Simulation summary

Ca5As7P (No. 8) was studied in PBEsol, where its longitudinal wave speed cL in a polycrystal equals 4.815 km s⁻¹, its speed of sound (shear waves, polycrystal) equals 2.859 km s⁻¹ and its Debye temperature derived from elastic moduli equals 325.7 K.
Mg2ZnCd3Se2Te4 (No. 5) was studied in PBEsol, where its longitudinal wave speed cL in a polycrystal equals 3.555 km s⁻¹, its speed of sound (shear waves, polycrystal) equals 1.730 km s⁻¹ and its Debye temperature derived from elastic moduli equals 185.2 K.
Ta2VIr3Rh3Zn3 (No. 44) was studied in PBEsol, where its longitudinal wave speed cL in a polycrystal equals 5.162 km s⁻¹, its speed of sound (shear waves, polycrystal) equals 2.617 km s⁻¹ and its Debye temperature derived from elastic moduli equals 361.7 K.
Within PBEsol, CoNi2Cu (No. 166) is found to have a longitudinal wave speed cL in a polycrystal of 6.072 km s⁻¹, a speed of sound (shear waves, polycrystal) of 3.227 km s⁻¹ and a Debye temperature derived from elastic moduli of 488.8 K.
VW (No. 227) was studied in PET-OMAD-S (machine-learned potential), where its longitudinal wave speed cL in a polycrystal equals 4.835 km s⁻¹, its speed of sound (shear waves, polycrystal) equals 2.182 km s⁻¹ and its Debye temperature derived from elastic moduli equals 301.2 K.
La2CuAuZn4SnGe (No. 38) was studied in PBEsol, where its longitudinal wave speed cL in a polycrystal equals 4.031 km s⁻¹, its speed of sound (shear waves, polycrystal) equals 2.073 km s⁻¹ and its Debye temperature derived from elastic moduli equals 255.5 K.
Sr6ZrO8 (No. 225) was studied in rigid-ion Morse (force field), where its longitudinal wave speed cL in a polycrystal equals 5.176 km s⁻¹, its speed of sound (shear waves, polycrystal) equals 2.945 km s⁻¹ and its Debye temperature derived from elastic moduli equals 373.9 K.
Within PBEsol, Ba2NiSi3 (No. 25) is found to have a longitudinal wave speed cL in a polycrystal of 4.761 km s⁻¹, a speed of sound (shear waves, polycrystal) of 2.712 km s⁻¹ and a Debye temperature derived from elastic moduli of 312.1 K.
Within vdW-DF2, YScB4 (Pmmm) (1 + 1 superlattice) is found to have a longitudinal wave speed cL in a polycrystal of 9.077 km s⁻¹, a speed of sound (shear waves, polycrystal) of 5.773 km s⁻¹ and a Debye temperature derived from elastic moduli of 838.2 K.
Within HSE06, MgY3GaSi (No. 139) is found to have a longitudinal wave speed cL in a polycrystal of 4.583 km s⁻¹, a speed of sound (shear waves, polycrystal) of 2.424 km s⁻¹ and a Debye temperature derived from elastic moduli of 280.9 K.
Within PBEsol, Ru3TiAl2 (No. 164) is found to have a longitudinal wave speed cL in a polycrystal of 6.734 km s⁻¹, a speed of sound (shear waves, polycrystal) of 3.681 km s⁻¹ and a Debye temperature derived from elastic moduli of 513.3 K.
Within PBEsol, TaNbGe2Si2 (Amm2) is found to have a longitudinal wave speed cL in a polycrystal of 6.389 km s⁻¹, a speed of sound (shear waves, polycrystal) of 3.954 km s⁻¹ and a Debye temperature derived from elastic moduli of 524.3 K.